Simulation summary

crystal, space group, case, theory, remark, result
4H-SiC, P63mc, "Zn on Si's site, 4H polytype, hexagonal (h) Si site, neutral, 2 unpaired electrons, averaged over directions", r²SCAN + T-matrix and Boltzmann transport, "this method missed its lab check; leaves out scattering by the defect's spin or reorientation; rough, as its electronic state depends on the k-points", lattice contribution to the thermal conductivity at room temperature with 1 × 10¹⁷ defects per cm³ 426 W m-1 K-1; lattice thermal conductivity (LTC) with 1 × 10^18 defects/cm^3 at room temperature 405 W m-1 K-1; κ_lat(300 K) at a defect concentration of 1×10¹⁹ cm⁻³ 321 W m-1 K-1; 300 K lattice thermal conductivity at a defect density of 1E20 cm-3 173 W m-1 K-1
amorphous phase of In-Ga-Zn-O with 1:4:1 cation stoichiometry, -, "O atom (bonded to 1 In and 2 Ga; 3.47 Å from the defect) at an O vacancy holding two H (charge +2; as one H on metal and a hydroxyl; the missing O was bonded to 1 In and 2 Ga; nearest metals Ga at 1.6 Å, Ga at 2.0 Å, In at 2.6 Å, Ga at 3.2 Å and Ga at 3.3 Å)", r²SCAN, "not checked against measurements; a learned potential made the glass; without the cell's charged background, about 0.2 eV higher per unit of positive charge; with the core hole its sign may differ", initial-state O 1s core-level binding energy shift relative to the O average in the defect-free film 0.19 eV; defect-induced initial-state shift in the O 1s binding energy of the same atom 0.05 eV
amorphous phase of In-Ga-Zn-O with 4:2:3 cation stoichiometry, -, "Ga atom (bonded to 4 O at 1.82 to 1.90 Å) (the higher in coupling of 2 such), defect-free, melt-quenched sample 5", r²SCAN, such values missed their lab check; a learned potential made the glass, ⁷¹Ga quadrupole coupling constant (C_Q) 16.3 MHz; asymmetry η_Q of the quadrupole coupling tensor 0.55
gaseous Zn(SMe)⁺, -, "singlet, cation of: (methanethiolato)zinc", ωB97X-D3(BJ), -, zero-point vibrational energy 1.066 eV; harmonic wavenumber of the lowest-frequency vibration 154 1/cm; highest harmonic vibrational frequency 3216 1/cm
gaseous RhF4, -, 10 Pa in N2 diluent (100 Pa), unimolecular rate theory on CCSD(T)//PBE0-D3(BJ), the same calculation in ωB97M-V missed its lab check on main-group rates; a large T1 diagnostic; the program warned about an electronic state, "log10 of an upper bound on the summed rates of all one-step unimolecular decomposition channels in s⁻¹ at 100 °C -27.2; log10 of an upper bound on the summed rates of all one-step unimolecular decomposition channels in s⁻¹ at 200 °C -18.5; log10 of an upper bound on the summed rates of all one-step unimolecular decomposition channels in s⁻¹ at 300 °C -12.9; log10 of an upper bound on the summed rates of all one-step unimolecular decomposition channels in s⁻¹ at 400 °C -9.1; conservative (lower-bound) decomposition temperature, total one-step unimolecular rate of 0.01 s⁻¹ 745 °C"
reaction of adsorbed HI with adsorbed O to give adsorbed OH and adsorbed I on the (100) surface of CoSi terminated by both Co and Si, -, -, harmonic transition-state theory on RPBE//rev-vdW-DF2, -, log10 of the forward reaction rate per site in s⁻¹ at unit coverages and 200 °C 11.4; log10 of the forward reaction rate per site in s⁻¹ at unit coverages and 300 °C 11.6; log10 of the forward reaction rate per site in s⁻¹ at unit coverages and 400 °C 11.8; log10 of the reverse reaction rate per site in s⁻¹ at unit coverages and 300 °C 0.7
SiGe (F-43m) with Al on 3.12% of the Si sites (7.3×10²⁰ cm⁻³), -, "ordered alloy, periodic array of neutral dopants, at the undoped r2SCAN lattice, no spin-orbit coupling", TASK on r²SCAN geometries, the same calculation in HSE06 missed its lab check, "calculated bandgap shift upon doping, measured between the host-like band edges -0.049 eV"
V_O–2F complex near the interface of a-Al2O3 on a-InGaZn4O7, -, 2.2 Å into the a-InGaZn4O7 from interface 1, HSE, one site in one model; a lower structure may be missing; not checked against measurements, "DFT reaction energy of passivation against F2 molecules, E_F at mid-gap in amorphous InGaZn4O7 (negative values exothermic) -6.09 eV; passivation energy by reaction with 2 HF molecules and release of H2, negative if exothermic, Fermi level at midgap of amorphous InGaZn4O7 -0.28 eV"
"clean NiSi(010) (Pnma setting, b the shortest axis)", -, "Cl atom (bonded to Si of the surface; one of 2 alike) of reacted Cl2 (split into 2 × Cl (on Si)), adsorption density 0.89 nm⁻²", r²SCAN ΔSCF on r²SCAN+rVV10 geometries, "not checked against measurements; the thin slab distorts; the surface is metastable, as it has a lower form; other products may be lower", "change in Cl 2p3/2 binding energy from that of Cl bonded to Cl in Cl2 vapour, after adding the surface's pre-adsorption work function -4.59 eV; ΔBE_initial(Cl 2p3/2) vs Cl bonded to Cl in gas-phase Cl2 (adsorbate-free surface WF added) -1.50 eV; final-state term of the Cl 2p3/2 CLS (ref. Cl bound to Cl in gas-phase Cl2, adsorbate-free surface WF added) -3.09 eV"
"H at an interstitial site in low-density amorphous InGaZnO4, ρ = 5.24 g cm⁻³", -, -, r²SCAN, a learned potential made the glass; not checked against measurements, "inter-site standard deviation of the lowest single-step proton migration barrier between O atoms, charge +1 0.31 eV"
t-ZrO2 (space group P42/nmc) co-doped with 6.25% La and 6.25% Ga on cation sites plus 3.12% compensating V_O per O site, -, "stress-free, Zr28La2Ga2O62 SQS supercell, one configuration", GGA-PBEsol, "not checked against measurements; the tetragonal cell is distorted, and is tetragonal only on average", mean high-frequency relative permittivity 5.39
indium antimonide, -, "interstitial aluminum, optimal growth conditions for doping, Al at -0.07 eV on a chemical-potential scale where the pure element is 0", r²SCAN+rVV10 with HSE06 band edges, an unsure finite-size correction; a lower state may be missing; not checked against measurements, defect formation energy of the +1 charge state for E_F at the valence band edge 1.43 eV; formation energy with the Fermi level at midgap 1.61 eV